We ran r2SCAN+D4 on monoclinic Sr₂Au₄ZnAgAl₄ (C2/m) and found that its volume is 21 Å³ per atom.

When rhombohedral MgCdPd₃Si (R3m) is calculated with HSE06, the volume is 16 Å³ per atom.

We ran rVV10 on kawazulite (Bi₂Te₂Se) (+3% [1-100] uniaxial strain) and found that its volume is 34 Å³ per atom.

When tetragonal FeCo₂Pd (P4mm) is calculated with EAM (force field), the volume is 12 Å³ per atom.